DFT results

Compound	Case	Functional	Remark	Electron affinity [eV]
Sn2NBr	sheet, +1.6% uniaxial strain in its plane, at right angles to a shortest lattice vector	r²SCAN	-	4.76
SnHgSe2	2D form	r²SCAN	doubtful	4.21
HfSnS4	2D form	LDA	-	6.47
GeBiInSe4	sheet	GGA-PBEsol	doubtful	5.68
YNbN2Br2	sheet	GGA-PBE	doubtful	5.80
Bi2Se2Te	2D form	GGA-PBEsol	-	4.82
ZrTiSn2S8	sheet	HSEsol	-	5.57
As4S3Se3	2D form	HSE06@PBE	doubtful	4.50
Ge2In2S5	2D form	r²SCAN	-	5.28
ZrTiS6	2D form, under an in-plane biaxial strain of +1.5%	HSE06	doubtful	4.85
Sn2S3Se	2D form, +3% uniaxial strain along the shortest lattice vector	GGA-PBEsol	-	5.44
Sb2Se3 (diantimony triselenide)	2D form	GGA-PBE	-	4.46
Pb2SSe	2D form	GGA-PBEsol	doubtful	3.17
ZrSn2PtSe8	2D form, under an in-plane biaxial strain of +1.5%	GGA-PBE	-	5.60
PtZrSnSe6	2D form	LDA	-	5.18
TiSnS4	2D form	HSE06	doubtful: the step to a band edge, which was taken from another method's bands, may not hold here	6.07